r2SCAN on r2SCAN+rVV10 geometries predicts that a Cl atom (in Cl3H2HfO3Ti; bonded to Ti; accepting an H bond from O; one of 3 alike) of the adsorbed product of the step Hf-O-H* + TiCl4 → Hf-O-TiCl3* + HCl (earlier: HfCl4 binds at O-H and loses Cl as HCl, then H2O replaces the grafted group's Cl with OH, releasing HCl (three times)) on (101) face of alpha-cristobalite SiO2 carrying 4.9 hydroxyls per square nanometre as single silanols (areal coverage of 0.61 per square nanometer) (remark: the product may have lower forms) has a ground-state Bader charge of Cl of -0.61 e, a Bader charge on core-ionised Cl, counting the hole's positive charge of 0.07 e, an adsorbate's uptake of Bader electrons in response to core ionisation (overstates the charge transfer) of 0.08 and a range (max − min) of Cl 2p3/2 shifts over like atoms in the initial-state approximation of 0.27 eV.